Computed values

When the (100) tetragonal SrPdAuSi<sub>2</sub> surface in I-4m2 (4.3 Å thick film) is calculated with HISS (remark: doubtful: it includes the strain energy of another functional's geometry), the surface energy σ is 0.93 J m⁻².
We ran DFT-HSE06 on orthorhombic Ag<sub>2</sub>TiTe<sub>3</sub> in Cmc2<sub>1</sub> and found that its a-axis lattice constant is 13.15 angstrom, its unit-cell edge length b is 7.705 angstrom, its c-axis lattice parameter is 7.524 angstrom, its density is 5.630 g/cm³, its avg. NN distance r<sub>NN</sub> is 2.653 angstrom and its Ti–neighbour distance averaged over the 4 closest atoms is 2.618 angstrom.